formula  space group  case  method  remark  result
reaction Mo(PhEt)2* + O* → Mo(cyclo[C(CHCH3)CHCHCHCHCH])(PhEt)* + OH* on Mo(111)  -  PhEt: ethylbenzene  RPBE//rev-vdW-DF2  a lower minimum lies just before the saddle  Ea relative to separately adsorbed reactants 0.68 eV
P6_3mc ZnO with a substitutional Ge_Zn concentration of 8.8×10²⁰ cm⁻³ (2.08% of Zn sites)  -  regularly spaced neutral dopants, constrained to the pristine r2SCAN cell, no SO coupling  DFT (r2SCAN)  the same calculation in HSE06 missed its lab check  calculated doped-minus-undoped band gap difference using the host-like band edges -0.131 eV
hydroxylated m-HfO2(-111) with terminal and bridging OH coverages of 2.3 and 2.3 nm⁻²  -  C atom (in C9H17HfN2O3; bonded to 3 H and N; one of 3 alike) of the adsorbed product of the step O-Hf(C5H5)(NMe2)2* + O3 → O-Hf(C5H5)(NMe2)(NMeCH2-OOOH)* (earlier: HfCp(NMe2)3 binds at O-H and loses NMe2 as HNMe2), adsorbate coverage of 0.76 per nm²  r2SCAN ΔSCF on r2SCAN+rVV10 geometries  its lab check passed, but had no case like this; the product may have lower forms  C 1s BE (vs. E_vac of the adsorbate-free surface, one-point calibration to experiment) 290.25 eV
Cd-doped polar orthorhombic Hf0.5Zr0.5O2 (Pca2₁) with Cd on 6.25% of cation sites and charge-compensating vacancies on 3.12% of O sites  -  0 GPa, Hf15Zr15Cd2O62 quasirandom supercell, single configuration, single domain, 1-axis on the long axis, 3-axis on the polarization vector as defined from cubic fluorite  DFT (r2SCAN)  not checked against measurements  C11 344 GPa; C22 365 GPa; C33 373 GPa; C23 127 GPa; C13 113 GPa; C12 137 GPa
one F atom replacing one O atom in a-InGaZnO4 at a reduced density of 4.75 g/cm³  -  O site, originally CN = 3 with r(O–In) = 2.11, 2.14, 2.26 Å  hybrid DFT (HSE06)  a learned potential made the glass; not checked against measurements; one site in one model  ΔE_rxn of O vacancy filling (½F2 reference, charge 0 → +1, EF = EC, negative when favored) -4.11 eV; ΔE_rxn of O vacancy filling (½F2 reference, charge +2 → +1, EF = EC, negative when favored) -5.15 eV
O vacancy with added N near the interface of amorphous HfO2 on monolayer WSe2  -  d_int = 2.0 Å (in a-HfO2, from interface #1)  r2SCAN+rVV10  one site in one model; the defect moves or rebonds away from this site; includes a wider rearrangement of the stack; a lower structure may be missing; not checked against measurements  binding energy (positive if bound) relative to a free N atom (Fermi level at the VBM of monolayer WSe2) 3.86 eV; binding energy (positive if bound) relative to a free N atom (Fermi level at mid-gap of monolayer WSe2) 5.97 eV; binding energy (positive if bound) relative to a free N atom (Fermi level at the CBM of monolayer WSe2) 8.09 eV
excess nitrogen atom in a-Ru50Ta50  -  in one cell, at the most stable site, with nearby atoms Ta 2.09, Ta 2.12, Ta 2.13, Ta 2.15, Ru 2.16, Ru 2.40 Å away, without zero-point energy  RPBE on rescaled r2SCAN geometries  not checked against measurements; a learned potential made the glass  dissolution energy per atom from gaseous N2 at the most stable site -1.34 eV
a Si dangling bond (backed by three N) near the interface of Si3N4 on the polar faces of GaN  -  1.0 Å into the amorphous Si3N4 from interface 2, the N face, (000-1), of GaN against Si3N4, total charge 0, reaction: Si-H + H′2 → Si-H′ + HH′  HISS  one path at one site in one model; not checked against measurements  energy of the reaction's starting structure, taking the isolated uncharged passivated site plus H2 in vacuum as zero 0.81 eV; transition state (TS) energy with the non-interacting neutral passivated defect and H2 gas molecule as the reference 2.84 eV; ΔE of the final state (reference: passivated site alone at q = 0 and free H2) 0.14 eV
orthorhombic (Pca2_1) Hf0.5Zr0.5O2(001) ferroelectric capacitor with Ti-terminated TiN(111) electrodes at zero bias  -  abrupt-interface monodomain model, ordered alloy 8 cation planes thick, TiN (rock salt) epitaxially strained to the film, P vs. cubic fluorite, added O coverage of 1/6 per outermost cation at the upper interface, P toward the lower interface  PBEsol on r2SCAN+rVV10 geometries  not checked against measurements; the film became distorted at an interface; the reference film became distorted at an interface; includes any change in the interface's reconstruction  relative formation energy ΔEf (stoichiometric interface as zero, O2 reservoir at 0 K, uncorrected) -5.16 eV per O added
bare W(110) surface  -  HfI4 adsorbed, supercell area 1.13 nm², p_gas = 10 Pa  transition-state theory on rev-vdW-DF2//r2SCAN+rVV10  this method missed its lab check on desorption  log10 of the equilibrium fractional coverage of the molecular (non-dissociated) precursor state at 250 °C, ignoring its reactions 0.0
Ti2N  P42/mnm  C at a vacancy trap on the N sublattice, C adjacent to 6 Ti  r2SCAN+rVV10 on rescaled r2SCAN geometries  not checked against measurements; the lowest interstitial has a host atom off its site, which may take a high barrier to reach; in the undisturbed crystal it would dissolve less, bind to vacancies much more strongly and perhaps move faster  interstitial C–vacancy binding energy without zero-point correction (positive = attractive) 2.02 eV; C–vacancy binding energy (relative to interstitial C, positive for attraction, with r2SCAN ZPE correction) 2.02 eV
β-Si3N4(0001) with 6.0 NH2 and 6.0 NH per nm²  -  etch step (*N)2(*NH)SiF + PF5(g) → (*N)2SiF2···*NH(PF4) (PF5 adding across the Si-N back bond (to *NH)), 1.50 nm² cell  r2SCAN+rVV10  other bonds change too; the saddle covers only a later part of the step  change in outward dipole moment per cell from the initial surface to the transition state -1.03 e Å
clean Si(111)-2×2 with adatoms  -  band of the twist of SiH2 bonded to C and Si (mixed with the rock of CH3 bonded to Si; one mode per cell) at the reacting site after the step SiH3CH3(g) → SiH2CH3* + H* (at an adatom and the nearest rest atom (bare Si and bare Si)), lateral cell size 1.5 nm²  r2SCAN+rVV10  the product may have lower forms  fraction of the band's vibrational character from the assigned motion 70 %
Ir(111)-(2×2)-O (θ = 1/4, fcc sites)  -  surface Ir atom (bonded to 9 Ir, and to C of the adsorbate; 1.2 Å below the adsorbate-free surface's top heavy atom) beside intact adsorbed hexafluoroacetylacetone (enol), adsorbate coverage of 0.98 per nm²  r2SCAN ΔSCF on r2SCAN+rVV10 geometries  its lab check passed, but had no case like this; a bond of the surface opens  Ir 4f7/2 core-level binding energy (CLBE, Fermi-level reference, aligned to one measured peak) 60.69 eV; binding energy offset of the iridium 4f7/2 photoemission peak from the substrate's own peak -0.12 eV; Ir 4f7/2 XPS shift due to initial-state effects, measured from the substrate's own peak -0.25 eV; ΔBE_final(Ir 4f7/2) vs. substrate peak 0.13 eV
2H-phase MoS2 (P63/mmc) with 2.08% As-for-S substitution (dopant concentration 7.7×10²⁰ cm⁻³)  -  layered bulk, periodic dopants (q = 0), undoped r2SCAN+rVV10 cell, w/o SOC  LAK on r2SCAN+rVV10 geometries  the same calculation in HSE06 missed its lab check  calculated ΔEg (undoped host, same hole density, jellium background) 0.005 eV; Drude effective mass of the pure host with as many valence-band holes on a homogeneous negative background 0.855 mₑ; unscreened plasma energy of the pristine host with as many holes and a uniform compensating background charge 1.11 eV
(3-dimethylaminopropyl)dimethylindium adsorbed on hydroxylated α-Al2O3(0001), with 15.3 bridging OH per nm²  -  associative (non-dissociative) adsorption at 0.73 nm⁻²  RPBE-D3//r2SCAN+rVV10  not checked against measurements  adsorption energy (negative if bound) -0.78 eV
rocksalt ScN  -  -  rev-vdW-DF2  -  top of the phonon spectrum, neglecting LO/TO splitting 672 cm-1; zero-point vibrational energy (ZPVE) 0.069 eV atom⁻¹; lattice vibrational entropy at T = 298 K per mol of formula units 30.9 J/(mol K)
S substituting for Ni at the metastable form of the coincidence interface of NiAl(110) with N-terminated wurtzite AlN(000-1)  -  1 solute per 0.93 nm², 8:11 surface unit cell match, twist angle 12.4°, AlN strain 3.7% and -2.7%  DFT (r2SCAN)  not checked against measurements; an idealized interface, with no sites tried inside the AlN; the clean interface may be only metastable; a lower, rearranged form isn't counted; the conductor would break within itself first; the fracture surfaces are metastable; includes a transfer of charge that parted faces wouldn't have  ΔE_seg (substitutional site in bulk NiAl → AlN fracture surface, < 0 if bound) -4.35 eV
CoH(PF3)3(a) → CoH(PF3)2(a) + PF3(a), CoSi(100), Co/Si termination  -  -  r2SCAN+rVV10//rev-vdW-DF2  this method puts whole depositions too far uphill; the energy of spin polarization is rev-vdW-DF2's; the slab's lower magnetic state isn't used  ΔrE for separately adsorbed species -1.42 eV
gaseous Rh(NH2)(chd)⁻  -  anion of: amido(1,3-cyclohexadiene)rhodium  ωB97M-V//ωB97X-D3(BJ)  -  spin multiplicity of the ground state 2
amorphous In-Ga-Zn oxide (In:Ga:Zn = 4:2:3)  -  metal with a share of the trapped electrons at interstitial H (charge -1; with two electrons trapped on metals)  DFT (r2SCAN)  such values missed their lab check; a learned potential made the glass; most sites may ionize in a larger cell; some sites include a lasting rearrangement of the glass; most sites are probably less stable than at charge +1  mean absolute ⁶⁷Zn NQCC (C_Q) across 5 sites where that atom is Zn 18.5 MHz; minimum absolute nuclear quadrupole coupling constant C_Q of zinc-67 among 5 sites where that atom is zinc 9.2 MHz; maximum magnitude of the ⁶⁷Zn quadrupolar coupling constant C_Q over 5 sites where that atom is Zn 29.0 MHz; variability (1 SD) in the magnitude of the ⁶⁷Zn QCC (C_Q) across 5 Zn-occupied sites 7.5 MHz
SiH3OC(CH3)(CHC(CH3)(O))(a) → SiH2OC(CH3)(CHC(CH3)(O))(a) + H(a) on ruthenium(10-15)  -  -  harmonic transition-state theory on optB88-vdW//rev-vdW-DF2  the same calculation in rev-vdW-DF2 missed its lab check on barriers; it probably has a faster way to split; no saddle, as the path falls straight to the products; a reactant or product has no intact minimum  log10 kb (s⁻¹ per site, unit coverages) at 300 °C -13.2
α-quartz SiO2  P3221  interstitial H next to interstitial O, charge -1  DFT (r2SCAN)  -  net Bader charge of one silicon atom located 3.9 Å from the centre of the defect 3.23 e
freestanding (011)-oriented Hf0.5Zr0.5O2 thin film 8 cation layers thick, cut from the ferroelectric orthorhombic Pca2_1 phase  -  polar axis c, Hf and Zr in alternate planes, at -3% biaxial strain, bare, faces named by its polarization as cut  one-shot HSE06 on r2SCAN+rVV10 orbitals and geometries  not checked against measurements; the film left that phase as it relaxed, and what it became depends on the search; the k-mesh can miss a band edge  ionisation energy EI on the P+ side 6.70 eV; IP (P⁻ surface) 6.70 eV; electron affinity of the positive polar surface 1.60 eV; electron affinity E_vac − EC on the side with negative bound polarization charge 1.60 eV; calculated energy band gap (counting any surface states) 5.10 eV